Formula	Symmetry	Case	Method	Remark	Isotropic hyperfine coupling constant of ⁶⁷Zn [MHz]	⁶⁷Zn anisotropic hyperfine constant b (A∥ = a + 2b) [MHz]
wurtzite ZnO	P63mc	Ag on Zn's site next to S on O's site, charge 0, spin 1/2, about C3v symmetry, nucleus: Zn with 3 O at 1.95 to 1.96 Å and 1 S at 2.27 Å, 3.78 Å from the atom with the most spin, mean of 3 alike	r2SCAN on HSE06 geometries	the isotropic part lacks core polarization	-5.45	-0.81